Task: estimate the r2SCAN shifted to the HSE06 gap result for TbB3O6 [Pbcn, #60] (remark: 4f levels left out).
Answer: onset of direct absorption at 1 per μm 7.54 eV, calculated onset above band gap 0.32 eV, onset of direct absorption at 10 per μm 8.10 eV, direct absorption at 589 nm 0.00 per μm and efficiency of an ideal solar cell 0.5 μm thick by direct absorption 0.0 %

Task: estimate the r2SCAN+rVV10 shifted to the HSE06 gap result for KMgPuBr6 [P-31c, #163].
Answer: onset of direct absorption at 1 per μm 5.32 eV, calculated onset above band gap 1.92 eV, onset of direct absorption at 10 per μm 5.92 eV, direct absorption at 589 nm 0.00 per μm and efficiency of an ideal solar cell 0.5 μm thick by direct absorption 0.2 %

Task: estimate the r2SCAN shifted to the HSE06 gap result for RhF3 [Pnma, #62].
Answer: onset of direct absorption at 1 per μm 3.13 eV, calculated onset above band gap 0.14 eV, onset of direct absorption at 10 per μm 3.56 eV, direct absorption at 589 nm 0.00 per μm and efficiency of an ideal solar cell 0.5 μm thick by direct absorption 3.1 %

Q: What does r2SCAN+rVV10 shifted to the HSE06 gap give for KThBr5 [Cmcm]?
A: The onset of direct absorption at 1 per μm is 4.60 eV, the calculated onset above band gap is 0.11 eV, the onset of direct absorption at 10 per μm is 4.85 eV, the direct absorption at 589 nm is 0.00 per μm and the efficiency of an ideal solar cell 0.5 μm thick by direct absorption is 0.0 %.

Task: estimate the r2SCAN+rVV10 shifted to the HSE06 gap result for Cs2ThBr4Cl2 [C2/m, #12].
Answer: onset of direct absorption at 1 per μm 5.50 eV, calculated onset above band gap 0.24 eV, onset of direct absorption at 10 per μm 5.74 eV, direct absorption at 589 nm 0.00 per μm and efficiency of an ideal solar cell 0.5 μm thick by direct absorption 0.0 %

Q: What does r2SCAN+rVV10 shifted to the HSE06 gap give for BaCeAgS3 [Cmcm, #63]?
A: The onset of direct absorption at 1 per μm is 3.18 eV, the calculated onset above band gap is 0.51 eV, the onset of direct absorption at 10 per μm is 4.99 eV, the direct absorption at 589 nm is 0.00 per μm and the efficiency of an ideal solar cell 0.5 μm thick by direct absorption is 2.3 %.

Task: estimate the r2SCAN+rVV10 shifted to the HSE06 gap result for KTl2CdCl5 [Immm, #71].
Answer: onset of direct absorption at 1 per μm 4.19 eV, calculated onset above band gap 0.14 eV, onset of direct absorption at 10 per μm 5.04 eV, direct absorption at 589 nm 0.00 per μm and efficiency of an ideal solar cell 0.5 μm thick by direct absorption 0.0 %

Q: What does r2SCAN shifted to the HSE06 gap give for AuPO4 [I-4, #82]?
A: The onset of direct absorption at 1 per μm is 3.67 eV, the calculated onset above band gap is 0.36 eV, the onset of direct absorption at 10 per μm is 3.68 eV, the direct absorption at 589 nm is 0.00 per μm and the efficiency of an ideal solar cell 0.5 μm thick by direct absorption is 0.6 %.

Task: estimate the r2SCAN+rVV10 shifted to the HSE06 gap result for Cs4GaCl5 [I4, #79].
Answer: onset of direct absorption at 1 per μm 4.84 eV, calculated onset above band gap 0.04 eV, onset of direct absorption at 10 per μm 4.84 eV, direct absorption at 589 nm 0.00 per μm and efficiency of an ideal solar cell 0.5 μm thick by direct absorption 0.0 %

Q: What does r2SCAN shifted to the HSE06 gap give for CaSb3O(PO4)3 [P21/m, #11]?
A: The onset of direct absorption at 1 per μm is 3.26 eV, the calculated onset above band gap is 0.02 eV, the onset of direct absorption at 10 per μm is 4.12 eV, the direct absorption at 589 nm is 0.00 per μm and the efficiency of an ideal solar cell 0.5 μm thick by direct absorption is 2.3 %.

Task: estimate the r2SCAN+rVV10 shifted to the HSE06 gap result for KPbPuCl6 [P42nm].
Answer: onset of direct absorption at 1 per μm 3.81 eV, calculated onset above band gap 0.29 eV, onset of direct absorption at 10 per μm 5.70 eV, direct absorption at 589 nm 0.00 per μm and efficiency of an ideal solar cell 0.5 μm thick by direct absorption 0.2 %

Q: What does r2SCAN+rVV10 shifted to the HSE06 gap give for Tl(HF)2(AsF6)F2 [P21/c]?
A: The onset of direct absorption at 1 per μm is 4.52 eV, the calculated onset above band gap is 0.57 eV, the onset of direct absorption at 10 per μm is 5.82 eV, the direct absorption at 589 nm is 0.00 per μm and the efficiency of an ideal solar cell 0.5 μm thick by direct absorption is 0.0 %.

Q: What does r2SCAN shifted to the HSE06 gap give for Na3SmDy2S6 [C2/m, #12] (remark: 4f levels left out)?
A: The onset of direct absorption at 1 per μm is 3.92 eV, the calculated onset above band gap is 0.76 eV, the onset of direct absorption at 10 per μm is 3.98 eV, the direct absorption at 589 nm is 0.00 per μm and the efficiency of an ideal solar cell 0.5 μm thick by direct absorption is 0.1 %.

Q: What does r2SCAN+rVV10 shifted to the HSE06 gap give for Rb2Au2SeS [Amm2, #38]?
A: The onset of direct absorption at 1 per μm is 3.34 eV, the calculated onset above band gap is 0.56 eV, the onset of direct absorption at 10 per μm is 3.70 eV, the direct absorption at 589 nm is 0.00 per μm and the efficiency of an ideal solar cell 0.5 μm thick by direct absorption is 2.2 %.

Q: What does r2SCAN+rVV10 shifted to the HSE06 gap give for BaV2F12 [C2, #5]?
A: The onset of direct absorption at 1 per μm is 5.03 eV, the calculated onset above band gap is 0.05 eV, the onset of direct absorption at 10 per μm is 5.11 eV, the direct absorption at 589 nm is 0.00 per μm and the efficiency of an ideal solar cell 0.5 μm thick by direct absorption is 0.0 %.

Q: What does r2SCAN+U shifted to the HSE06 gap give for Rb2NaUF8 [I-4m2, #119]?
A: The onset of direct absorption at 1 per μm is 5.54 eV, the calculated onset above band gap is 2.14 eV, the onset of direct absorption at 10 per μm is 5.75 eV, the direct absorption at 589 nm is 0.00 per μm and the efficiency of an ideal solar cell 0.5 μm thick by direct absorption is 0.0 %.

Task: estimate the r2SCAN shifted to the HSE06 gap result for RbIn(SO4)2 [C2/m, #12].
Answer: onset of direct absorption at 1 per μm 6.74 eV, calculated onset above band gap 0.72 eV, onset of direct absorption at 10 per μm 7.01 eV, direct absorption at 589 nm 0.00 per μm and efficiency of an ideal solar cell 0.5 μm thick by direct absorption 0.0 %

Task: estimate the r2SCAN+rVV10 shifted to the HSE06 gap result for Na2HPO3·5H2O [Pmn21, #31].
Answer: onset of direct absorption at 1 per μm 7.91 eV, calculated onset above band gap 0.73 eV, onset of direct absorption at 10 per μm 8.22 eV, direct absorption at 589 nm 0.00 per μm and efficiency of an ideal solar cell 0.5 μm thick by direct absorption 0.0 %

Task: estimate the r2SCAN shifted to the HSE06 gap result for Y2Si4CN6 [P21/c, #14].
Answer: onset of direct absorption at 1 per μm 4.63 eV, calculated onset above band gap 0.28 eV, onset of direct absorption at 10 per μm 4.98 eV, direct absorption at 589 nm 0.00 per μm and efficiency of an ideal solar cell 0.5 μm thick by direct absorption 0.0 %

Task: estimate the r2SCAN shifted to the HSE06 gap result for Na2Zn(OH)4 [P21/c, #14].
Answer: onset of direct absorption at 1 per μm 5.25 eV, calculated onset above band gap 0.04 eV, onset of direct absorption at 10 per μm 5.95 eV, direct absorption at 589 nm 0.00 per μm and efficiency of an ideal solar cell 0.5 μm thick by direct absorption 0.0 %

Task: estimate the r2SCAN+U shifted to the HSE06 gap result for Na4Ni(P2O7)F2 [Imma].
Answer: onset of direct absorption at 1 per μm 6.08 eV, calculated onset above band gap 0.04 eV, onset of direct absorption at 10 per μm 6.82 eV, direct absorption at 589 nm 0.00 per μm and efficiency of an ideal solar cell 0.5 μm thick by direct absorption 0.0 %

Task: estimate the r2SCAN shifted to the HSE06 gap result for SrGa2Sb2O7 [R32, #155].
Answer: onset of direct absorption at 1 per μm 4.59 eV, calculated onset above band gap 0.27 eV, onset of direct absorption at 10 per μm 4.60 eV, direct absorption at 589 nm 0.00 per μm and efficiency of an ideal solar cell 0.5 μm thick by direct absorption 0.0 %

Q: What does r2SCAN shifted to the HSE06 gap give for post-aragonite SrCO3?
A: The onset of direct absorption at 1 per μm is 7.18 eV, the calculated onset above band gap is 0.58 eV, the onset of direct absorption at 10 per μm is 7.75 eV, the direct absorption at 589 nm is 0.00 per μm and the efficiency of an ideal solar cell 0.5 μm thick by direct absorption is 0.0 %.

Task: estimate the r2SCAN shifted to the HSE06 gap result for CaIn2SnO6 [R3, #146].
Answer: onset of direct absorption at 1 per μm 3.74 eV, calculated onset above band gap 0.38 eV, onset of direct absorption at 10 per μm 4.37 eV, direct absorption at 589 nm 0.00 per μm and efficiency of an ideal solar cell 0.5 μm thick by direct absorption 0.7 %

Task: estimate the r2SCAN shifted to the HSE06 gap result for RbSbF6 [R-3, #148].
Answer: onset of direct absorption at 1 per μm 8.07 eV, calculated onset above band gap 0.31 eV, onset of direct absorption at 10 per μm 8.43 eV, direct absorption at 589 nm 0.00 per μm and efficiency of an ideal solar cell 0.5 μm thick by direct absorption 0.0 %

Task: estimate the r2SCAN shifted to the HSE06 gap result for Ba2Lu2O5 [P4/mmm, #123].
Answer: onset of direct absorption at 1 per μm 4.05 eV, calculated onset above band gap 0.62 eV, onset of direct absorption at 10 per μm 4.99 eV, direct absorption at 589 nm 0.00 per μm and efficiency of an ideal solar cell 0.5 μm thick by direct absorption 0.1 %

Q: What does r2SCAN shifted to the HSE06 gap give for YAg3P2S8 [C2/c, #15]?
A: The onset of direct absorption at 1 per μm is 3.22 eV, the calculated onset above band gap is 0.22 eV, the onset of direct absorption at 10 per μm is 3.81 eV, the direct absorption at 589 nm is 0.00 per μm and the efficiency of an ideal solar cell 0.5 μm thick by direct absorption is 2.6 %.

Q: What does r2SCAN shifted to the HSE06 gap give for LiHgPO4 [P-421m, #113]?
A: The onset of direct absorption at 1 per μm is 4.94 eV, the calculated onset above band gap is 1.30 eV, the onset of direct absorption at 10 per μm is 5.45 eV, the direct absorption at 589 nm is 0.00 per μm and the efficiency of an ideal solar cell 0.5 μm thick by direct absorption is 0.0 %.

Task: estimate the r2SCAN+rVV10 shifted to the HSE06 gap result for LiAgPbBr4 [Imma, #74].
Answer: onset of direct absorption at 1 per μm 3.93 eV, calculated onset above band gap 0.16 eV, onset of direct absorption at 10 per μm 4.25 eV, direct absorption at 589 nm 0.00 per μm and efficiency of an ideal solar cell 0.5 μm thick by direct absorption 0.1 %

Task: estimate the r2SCAN shifted to the HSE06 gap result for AgGaSiO4 [I-4, #82].
Answer: onset of direct absorption at 1 per μm 4.37 eV, calculated onset above band gap 0.79 eV, onset of direct absorption at 10 per μm 6.39 eV, direct absorption at 589 nm 0.00 per μm and efficiency of an ideal solar cell 0.5 μm thick by direct absorption 0.0 %

Q: What does r2SCAN+rVV10 shifted to the HSE06 gap give for KBaNbS4 [Pnma, #62]?
A: The onset of direct absorption at 1 per μm is 3.02 eV, the calculated onset above band gap is 0.05 eV, the onset of direct absorption at 10 per μm is 3.31 eV, the direct absorption at 589 nm is 0.00 per μm and the efficiency of an ideal solar cell 0.5 μm thick by direct absorption is 4.2 %.

Q: What does r2SCAN+U shifted to the HSE06 gap give for In2MoSbO8 [Cmmm]?
A: The onset of direct absorption at 1 per μm is 3.30 eV, the calculated onset above band gap is 0.63 eV, the onset of direct absorption at 10 per μm is 3.57 eV, the direct absorption at 589 nm is 0.00 per μm and the efficiency of an ideal solar cell 0.5 μm thick by direct absorption is 2.7 %.